Computed values

crystal & space group & method & remark & formation energy [eV/atom] \\
\hline
Co3Ir2Si5 & C2/m, no. 12 & MS0 & doubtful: it includes the strain energy of another functional's geometry & -0.25 \\
Ag2AuSb4 & C2/m & r²SCAN & - & 0.14 \\
Mo4CrSi3 & I4/mcm, no. 140 & r²SCAN & - & -0.36 \\
Lu6CN2 & C2/m & r²SCAN & - & -1.05 \\